Heusler TaCo₂Al, W substitutional on Al, site fraction 1/8 / DFT (LDA) (remark: doubtful: it includes the strain energy of another functional's geometry) / energy of substitution: 2.81 eV
(100)-oriented Ac1 N4 V1 Zn2 surface [I4̄2m, No. 121], film thickness 5.3 Å / BEEF-vdW / ionization energy: 4.85 eV
As2 Rh1 Zr6 [P31m, No. 157], neutral N interstitial, 27-atom host supercell / DFT-r2SCAN / average DOS within approximately ±0.4 eV of the Fermi level: 0.620 states/eV per atom
In5 Pd1 Zr1 [P4/mmm, No. 123] / PET-MAD-S 1.6 (machine-learned potential) / elastic stiffness constant C44: 22.54 GPa / Poisson's ratio ν_H in the Hill approximation: 0.365